Simulation summary

| compound | case | functional | remark | charge transition level ε(-1/-2) relative to the VBM at -2% biaxial strain in the (001) plane, most favorable defect orientation [eV] | charge transition level ε(-1/-2) relative to the VBM at +2% biaxial strain in the (001) plane, most favorable defect orientation [eV] |
|---|---|---|---|---|---|
| diamond cubic elemental silicon | substitutional nickel (NiSi), in its lowest form at each charge | HSE06 | the spin is unsure; a charge isn't stable at this strain | 1.085 | 0.978 |